When Cu1 Ga5 Te8 (space group C2) is calculated with r²SCAN+rVV10, the B/G is 1.64, the longitudinal speed of sound is 3.48 km/s, the transverse sound velocity is 2.01 km/s, the Debye sound velocity v_D is 2.24 km/s, the Debye temperature is 215 K and the minimum lattice thermal conductivity is 0.44 W/m-K.
We ran r²SCAN on SrTi2Sb2O (space group P4/mmm) and found that its orbital-resolved DOS at E_F for Sr 4d (eV⁻¹ per Sr atom) is 0.031, its orbital-resolved DOS at E_F for Ti 3d (eV⁻¹ per Ti atom) is 0.14, its orbital-resolved DOS at E_F for Sb 5s (eV⁻¹ per Sb atom) is 0.001, its orbital-resolved DOS at E_F for Sb 5p (eV⁻¹ per Sb atom) is 0.13 and its orbital-resolved DOS at E_F for O 2p (eV⁻¹ per O atom) is 0.015.
We ran r²SCAN on Al2 Cu8 Ga1 (space group C2/m) and found that its average Bader charge of Cu is -0.41 e, its average Bader charge of Ga is 0.24 e and its average Bader charge of Al is 1.52 e.
We ran r²SCAN+U on Co1 Ir1 O8 Sc2 (space group Cmmm) and found that its abs(m_spin) on Co (SOC) is 2.77 μB, its abs(m_spin) on Ir (SOC) is 0.58 μB and its net spin moment with SOC is 2.17 μB per formula unit.
We ran r²SCAN on Ag1 Au3 (space group I4/mmm) and found that its interband ε_2 averaged over 800–2500 nm is 17.
We ran r²SCAN+rVV10 on C13H8Br3NO (space group P-1) and found that its per-atom electron population of the occupied C(2p) states is 2.7, its DOS-weighted average of E − E_VBM over occupied C 2p states is -5.14 eV, its per-atom electron population of the occupied H(1s) states is 0.6, its DOS-weighted average of E − E_VBM over occupied H 1s states is -6.32 eV, its per-atom electron population of the occupied O(2p) states is 4.6 and its DOS-weighted average of E − E_VBM over occupied O 2p states is -5.04 eV.
When Br1 N2 Sr4 (space group R-3m) is calculated with r²SCAN+rVV10, the plasma energy ħω_p is 1.75 eV, the √⟨v_F²⟩ is 4.95 ×10⁵ m/s, the ρ_0λ product is 79.4 ×10⁻¹⁶ Ω m², the min. plasma freq. is 0.08 eV, the largest principal plasma frequency is 2.14 eV and the ρ_0λ along the best axis is 53.0 ×10⁻¹⁶ Ω m².
When Sc3Ga2Al (space group P4/mmm) is calculated with r²SCAN, the elastic stiffness C11 is 98.3 GPa, the elastic stiffness C12 is 73.4 GPa, the elastic stiffness C13 is 75.6 GPa, the elastic stiffness C33 is 93.5 GPa, the elastic stiffness C44 is 82.0 GPa and the elastic stiffness C66 is 82.3 GPa.